Calculated properties

Within rev-vdW-DF2, N in place of one Mo atom 1.2 Å below the Si-terminated hexagonal MoSi2(10-11) surface (N relaxes off the site) (remark: this method missed its lab check on pure metals) is found to have a substitution energy (N taken from gaseous NH3 minus 3/2 H2, Mo returned to solid Mo) of 1.65 eV and a segregation energy (from the like site 4.6 Å deep, negative if this site is favored) of -2.60 eV.